Within GGA-PBEsol, TbRu2P2 (space group I4/mmm) is found to have a mean linear thermal expansion at 300 K in the full quasi-harmonic approximation by PBEsol of 8.9 10⁻⁶/K and a share of the other modes' expansion at 300 K that stiffening modes cancel, by PBEsol of 0.0 %.
Within GGA-PBEsol, GaAl4GeSb4 (space group I-4) is found to have a mean linear thermal expansion at 300 K in the full quasi-harmonic approximation by PBEsol of 4.2 10⁻⁶/K and a share of the other modes' expansion at 300 K that stiffening modes cancel, by PBEsol of 47 %.
Within GGA-PBEsol, Yb2NiAg2Zn4 (space group Cm) is found to have a mean linear thermal expansion at 300 K in the full quasi-harmonic approximation by PBEsol of 20.6 10⁻⁶/K and a share of the other modes' expansion at 300 K that stiffening modes cancel, by PBEsol of 0.0 %.
Within GGA-PBEsol, Ge2 Tl1 Yb2 (space group No. 127) is found to have a mean linear thermal expansion at 300 K in the full quasi-harmonic approximation by PBEsol of 21.6 10⁻⁶/K, a share of the other modes' expansion at 300 K that stiffening modes cancel, by PBEsol of 5 % and a product of the bulk modulus at 0 K and the squared mean linear expansion at 300 K by PBEsol of 19.0 J/(m³ K²).
Within GGA-PBEsol, N2 Sm1 Th1 (space group No. 166) is found to have a mean linear thermal expansion at 300 K in the full quasi-harmonic approximation by PBEsol of 7.2 10⁻⁶/K and an absolute value of the mean linear thermal expansion at 300 K by PBEsol of 7.0 10⁻⁶/K.
Within GGA-PBEsol, Ag5 Yb1 (space group No. 186) is found to have a mean linear thermal expansion at 300 K in the full quasi-harmonic approximation by PBEsol of 22.0 10⁻⁶/K, a share of the other modes' expansion at 300 K that stiffening modes cancel, by PBEsol of 1 % and a product of the bulk modulus at 0 K and the squared mean linear expansion at 300 K by PBEsol of 31.3 J/(m³ K²).
Bi1 Cd1 Tl3 (space group No. 107) was studied in GGA-PBEsol, where its mean linear thermal expansion at 300 K in the full quasi-harmonic approximation by PBEsol equals 37.3 10⁻⁶/K, its share of the other modes' expansion at 300 K that stiffening modes cancel, by PBEsol equals 0.0 % and its adiabatic warming under pressure at 300 K by PBEsol equals 16.8 K/GPa.
C8 Dy1 La3 (space group No. 123) was studied in GGA-PBEsol, where its mean linear thermal expansion at 300 K in the full quasi-harmonic approximation by PBEsol equals 10.1 10⁻⁶/K and its share of the other modes' expansion at 300 K that stiffening modes cancel, by PBEsol equals 3 %.
Y3ZrC2H4 (space group P-3m1) was studied in PBEsol, fully quasi-harmonic, where its mean linear thermal expansion at 300 K in the full quasi-harmonic approximation by PBEsol equals 11.4 10⁻⁶/K.
Ir2 P2 Sc1 (space group No. 164) was studied in GGA-PBEsol, where its mean linear thermal expansion at 300 K in the full quasi-harmonic approximation by PBEsol equals 8.4 10⁻⁶/K, its share of the other modes' expansion at 300 K that stiffening modes cancel, by PBEsol equals 0.0 % and its absolute value of the mean linear thermal expansion at 300 K by PBEsol equals 8.0 10⁻⁶/K.
NaCu4P2 (space group P42/mnm) was studied in GGA-PBEsol, where its mean linear thermal expansion at 300 K in the full quasi-harmonic approximation by PBEsol equals 17.3 10⁻⁶/K, its share of the other modes' expansion at 300 K that stiffening modes cancel, by PBEsol equals 0.0 % and its product of the bulk modulus at 0 K and the squared mean linear expansion at 300 K by PBEsol equals 27.8 J/(m³ K²).
Within GGA-PBEsol, C2 Ge1 Nb2 Zr1 (space group No. 194) is found to have a mean linear thermal expansion at 300 K in the full quasi-harmonic approximation by PBEsol of 6.7 10⁻⁶/K and a share of the other modes' expansion at 300 K that stiffening modes cancel, by PBEsol of 0.0 %.
Within GGA-PBEsol, Ni1 S4 Ti2 (space group No. 227) is found to have a mean linear thermal expansion at 300 K in the full quasi-harmonic approximation by PBEsol of 8.1 10⁻⁶/K and a share of the other modes' expansion at 300 K that stiffening modes cancel, by PBEsol of 5 %.
Y2CO (space group R-3m) was studied in GGA-PBEsol, where its mean linear thermal expansion at 300 K in the full quasi-harmonic approximation by PBEsol equals 11.4 10⁻⁶/K, its share of the other modes' expansion at 300 K that stiffening modes cancel, by PBEsol equals 0.0 % and its thermal pressure coefficient from 300 to 1000 K by PBEsol equals 4.80 MPa/K.
PaAs (space group Fm-3m) was studied in PBEsol, fully quasi-harmonic, where its mean linear thermal expansion at 300 K in the full quasi-harmonic approximation by PBEsol equals 6.4 10⁻⁶/K.
Within PBEsol, fully quasi-harmonic, In1 O1 Sc3 (space group No. 221) is found to have a mean linear thermal expansion at 300 K in the full quasi-harmonic approximation by PBEsol of 12.0 10⁻⁶/K.